{"formula": "(110)-oriented Y8IrZn2 surface", "sg": "C2/m, no. 12", "case": "4.8 Å film", "xc": "PBEsol", "surface energy [J/m2]": 1.05}
{"formula": "IrAsTe", "case": "(010) film, about 12 Å thick", "xc": "HISS", "calculated bandgap [eV]": 1.38}
{"formula": "V2ZnN", "sg": "R-3m", "case": "(11-20) surface, 7.1 Å film", "xc": "optB88-vdW", "calculated bandgap [eV]": 0.00}
{"formula": "L12 TiRh3", "case": "palladium incorporated on the rhodium sublattice, 1 in 24", "xc": "HSE06", "energy of substitution [eV]": 0.12}
{"formula": "CdHgIn8Sb8Se2", "sg": "Cm, no. 8", "xc": "PBEsol", "volume per atom [Å³ per atom]": 33.6}
{"formula": "(010)-oriented Sr2AgAl surface", "sg": "P21/m, no. 11", "case": "9.3 Å film", "xc": "LDA", "electronic density of states near the Fermi level (within about 0.2 eV) [states/eV per atom]": 0.829}
{"formula": "V2O3F3", "sg": "P1", "case": "Nb substituting for V (site 1 of 4), 1 in 12", "xc": "r2SCAN", "remark": "doubtful: two programs disagree under PBEsol", "energy of substitution [eV]": -1.40}
{"formula": "P2WO8", "case": "atomically thin sheet", "xc": "HISS", "calculated maximum bandgap in the neighbourhood of the Fermi energy [eV]": 3.517, "calculated ε(lowest unoccupied) − ε(highest occupied) [eV]": 3.517}
{"formula": "CrPd2O6", "sg": "C2/m, no. 12", "case": "atomically thin sheet, 3 layers", "xc": "HSE06", "largest single-site spin moment (m_max) [μ_B]": 1.849}
{"formula": "CdZn3STe3", "sg": "Pmm2, no. 25", "case": "neutral tellurium vacancy defect (next to 2 Cd and 2 Zn), 32-atom cell", "xc": "PBEsol", "calculated maximum bandgap in the neighbourhood of the Fermi energy [eV]": 1.286, "calculated ε(lowest unoccupied) − ε(highest occupied) [eV]": 1.286}
{"formula": "TaNbAl2", "sg": "P4/mmm, no. 123", "case": "molybdenum incorporated on the tantalum sublattice, 1 in 8", "xc": "MS1", "remark": "doubtful: it includes the strain energy of another functional's geometry", "energy of substitution [eV]": 0.32}
{"formula": "Ni9ZnSb2", "sg": "P4/mmm, no. 123", "case": "tin incorporated on the zinc sublattice, 1 in 4", "xc": "r2SCAN", "remark": "doubtful", "total magnetic moment per cell [μ_B]": 1.828}
{"formula": "Pb5SnS2Te4", "sg": "Pm", "case": "neutral Pb-on-Te antisite (site 3 of 4), 24-atom cell", "xc": "r2SCAN", "total magnetic moment per cell [μ_B]": 1.926, "largest single-site spin moment (m_max) [μ_B]": 0.519}
{"formula": "(001)-oriented KGaSe2 surface", "sg": "C2/c, no. 15", "case": "21.4 Å film", "xc": "HSE06", "calculated bandgap [eV]": 3.41}
{"formula": "HfPt3Se8", "case": "atomically thin sheet", "xc": "SOGGA", "ionization energy [eV]": 5.16}
{"formula": "AlGaTe5", "sg": "I-4, no. 82", "xc": "mTASK", "hole effective mass (harmonic mean over directions) [mₑ]": 0.477}